compound, case, method, result
"zincblende AlN containing substitutional Si (2.08 at.%, cation basis) and C (2.08 at.%, anion basis)", "unstressed, disorder represented by a single Al47SiCN47 quasirandom cell", r2SCAN+rVV10, average effective coordination number of Al 4.0; mean Al bond length 1.892 Å; average effective coordination number of Si 4.0; mean Si bond length 1.803 Å; average effective coordination number of N 4.0; mean N bond length 1.890 Å
zinc blende Al0.67Sc0.33N with C on 2.08% of the anion sites and O on 2.08% of the anion sites, "stress-free, one quasi-random Al32Sc16CN46O cell", r2SCAN+rVV10, average effective coordination number of Al 4.0; mean Al bond length 1.912 Å; average effective coordination number of Sc 4.0; mean Sc bond length 2.073 Å; average effective coordination number of N 3.8; mean N bond length 1.950 Å
Al-doped monoclinic ZrO2 (P21/c) with Al on 12.5% of cation sites and charge-compensating vacancies on 3.12% of O sites, "epitaxially strained to the (001) plane of the polar phase at 0% biaxial strain, in its own lowest-energy orientation, single Zr28Al4O62 SQS", r2SCAN+rVV10, average effective coordination number of Al 5.4; mean Al bond length 1.922 Å; average effective coordination number of Zr 6.4; mean Zr bond length 2.130 Å; average effective coordination number of O 3.2; mean O bond length 2.097 Å